{"compound": "sodium strontium tin selenide Na₂SrSnSe₄", "space_group": "I4̄2m, #121", "method": "the RPA on the volume (on r2SCAN's orbitals)", "RPA atomic volume [Å³/atom]": 28.56}
{"compound": "ZnWN2", "space_group": "P63mc", "method": "the RPA on the volume (on r2SCAN's orbitals)", "RPA atomic volume [Å³/atom]": 10.56}
{"compound": "LiFeGeO₄", "space_group": "C222₁, #20", "method": "the RPA on the volume (on r2SCAN's orbitals)", "RPA atomic volume [Å³/atom]": 12.97}